First-principles data

Compound  Space group  System  Functional  Result
ScIn₂Te₂S₂  Cm  -  r²SCAN  a 13.54 Å; unit-cell parameter b 3.974 Å; cell length c 7.119 Å; density 5.205 g/cm³; average nearest-neighbor distance 2.724 Å; lattice parameter β (conventional cell) 98.37 deg
Ag2InGaSe2Te2  C2  +2% biaxial strain in the (001) plane  DD-PBE0  calculated band gap 0.78 eV